crystal  space group  system  functional  result  experiment
(110)-oriented CoGaGe surface  F-43m  11.8 Å thick  GGA-PBEsol  density of states within about 0.2 eV of the Fermi level 0.698 states/eV per atom  -
Mo2GaC MAX phase  P63/mmc  -  r2SCAN-L  density of states within about 0.4 eV of the Fermi level 0.599 states/eV per atom  -
geikielite (MgTiO3)  R-3  Pb substituting for Ti, 1 in 8  r²SCAN  computed widest gap near the Fermi level 3.492 eV; computed gap between filled and empty levels 3.492 eV  undoped MgTiO3 (geikielite, R-3): band gap 3.7 eV
(100)-oriented CaCu9Cd2 surface  P4/mbm  4.1 Å thick  r2SCAN+SOC  density of states within about 0.2 eV of the Fermi level 0.398 states/eV per atom  -